Computed values

| Compound | Symmetry | System | Method | Remark | C_Q(¹¹⁵In) [MHz] | η_EFG | Atomic spin population (Voronoi partitioning) [electrons] | s contribution to the site's PAW-sphere spin magnetisation [electrons] | Atomic p spin population ρ_p (PAW sphere) [electrons] | Integrated d spin density inside the atomic PAW sphere [electrons] |
|---|---|---|---|---|---|---|---|---|---|---|
| bixbyite In2O3 | Ia-3 | Ca on In's site, charge +1, spin 1, on the In site with 6 O at a mean 2.18 Å, about Ci symmetry, nucleus: In with 6 O at 2.11 to 2.24 Å, 2.23 Å from the atom with the most spin, mean of 2 alike | HSE | a lower, rearranged state exists | 179 | 0.40 | -0.006 | -0.003 | -0.005 | -0.001 |